DFT results

| formula | system | method | remark | result |
|---|---|---|---|---|
| reaction Al(C2H5)2(dmap)* → Al(C2H5)(dmap)* + C2H5* on Al-terminated θ-CuAl2(001) | dmap: 1-dimethylamino-2-propoxide | r2SCAN+rVV10//rev-vdW-DF2 | this method puts whole depositions too far uphill | ΔE<sub>r</sub> (each adsorbed species calculated separately) -0.06 eV |
| NH<sub>2</sub>/NH-terminated amorphous Si<sub>3</sub>N<sub>4</sub> (4.3 NH<sub>2</sub>/nm², 4.3 NH/nm²) | reaction N-H* + MoCl5 → N-MoCl4* + HCl at a full inhibitor layer of butylamine (bound by BuNH2 → C4H11N*; 1.7 per nm²), slab cell with a surface area of 1.16 nm² | r2SCAN+rVV10 | not checked against measurements; its edge-sharing tetrahedra may be unusually reactive; one patch of a glass that a learned potential made; the slab has a lower form | ΔE<sub>rxn</sub> (separated reactants → adsorbed products) -1.90 eV |
| Al(CH<sub>3</sub>)F<sub>2</sub>* dissociation into AlF<sub>2</sub>* and CH<sub>3</sub>* on the Al/Ir-terminated IrAl(110) surface | - | rev-vdW-DF2 | this method puts whole depositions too far uphill | ΔE<sub>r</sub> (each adsorbed species calculated separately) -0.10 eV |
| pristine W(110) | reaction WCl5 → WCl4* + Cl* at a full inhibitor layer of acetylacetone (enol) (bound by Hacac → C5H7O2* + ½ H2; 2.7 per nm²), slab cell with a surface area of 1.48 nm² | rev-vdW-DF2//r2SCAN+rVV10 | not checked against measurements | ΔE<sub>rxn</sub> (separated reactants → adsorbed products) -0.36 eV |